First-principles data

According to r2SCAN, ScMoRh$_{6}$ [P4/mmm] has a Sc 3d projected DOS at the Fermi level (states/eV per Sc atom) of 0.23, a Mo 4d projected DOS at the Fermi level (states/eV per Mo atom) of 0.42 and a Rh 4d projected DOS at the Fermi level (states/eV per Rh atom) of 0.53. According to r2SCAN, Y$_{3}$Al$_{5}$ [Pnma] has an Y 4d projected DOS at the Fermi level (states/eV per Y atom) of 0.75 and an Al 3p projected DOS at the Fermi level (states/eV per Al atom) of 0.32. According to r2SCAN, Ta$_{2}$Co$_{2}$Au [P4/mbm] has a Ta 5d projected DOS at the Fermi level (states/eV per Ta atom) of 0.72, a Co 3d projected DOS at the Fermi level (states/eV per Co atom) of 0.44 and an Au 5d projected DOS at the Fermi level (states/eV per Au atom) of 0.20. At the r2SCAN level, YbMg2 [P63/mmc] shows an Yb 5d projected DOS at the Fermi level (states/eV per Yb atom) of 0.90 and an Yb 4f projected DOS at the Fermi level (states/eV per Yb atom) of 1.04. According to r2SCAN+rVV10, La4Bi2SbSe [P2/m] has a Se 4p projected DOS at the Fermi level (states/eV per Se atom) of 0.038. According to r2SCAN, CaCoCuGe$_{2}$ [I$\bar{4}$m2] has a Ca 3d projected DOS at the Fermi level (states/eV per Ca atom) of 0.26, a Co 3d projected DOS at the Fermi level (states/eV per Co atom) of 1.08, a Cu 3d projected DOS at the Fermi level (states/eV per Cu atom) of 0.12, a Ge 4s projected DOS at the Fermi level (states/eV per Ge atom) of 0.034 and a Ge 4p projected DOS at the Fermi level (states/eV per Ge atom) of 0.29. According to r2SCAN, Au$_{8}$ZnGe$_{2}$ [C2/m] has an Au 5d projected DOS at the Fermi level (states/eV per Au atom) of 0.084, a Zn 3d projected DOS at the Fermi level (states/eV per Zn atom) of 0.004, a Ge 4s projected DOS at the Fermi level (states/eV per Ge atom) of 0.096 and a Ge 4p projected DOS at the Fermi level (states/eV per Ge atom) of 0.42. According to r2SCAN, MgRhCuIn [Pmmm] has a Rh 4d projected DOS at the Fermi level (states/eV per Rh atom) of 0.73, a Cu 3d projected DOS at the Fermi level (states/eV per Cu atom) of 0.095, an In 5s projected DOS at the Fermi level (states/eV per In atom) of 0.069 and an In 5p projected DOS at the Fermi level (states/eV per In atom) of 0.44.